| Compound | Symmetry | Theory | Remark | Formation energy [eV per atom] |
|---|---|---|---|---|
| PbHfS3 | Pm-3m | MS2 | - | -0.97 |
| TaMnIrNi | Pmmm | RPA@PBEsol | doubtful: it includes the strain energy of another functional's geometry | -0.37 |